compound & symmetry & method & σ$_{abs}$ at the first Be K-edge XAS peak (BSE) [Mb] \\
\hline
RbBe2(BO3)F2 & R32 & the Bethe-Salpeter equation for an X-ray absorption spectrum (on r2SCAN's bands) & 11.7 \\
chrysoberyl (beryllium aluminate) & - & the Bethe-Salpeter equation for an X-ray absorption spectrum (on r2SCAN's bands) & 12.6 \\
beryllium sulfate & I$\bar{4}$ & the Bethe-Salpeter equation for an X-ray absorption spectrum (on r2SCAN's bands) & 20.2 \\
Be$_3$ScAs$_3$ & R$\bar{3}$ & the Bethe-Salpeter equation for an X-ray absorption spectrum (on r2SCAN's bands) & 5.40 \\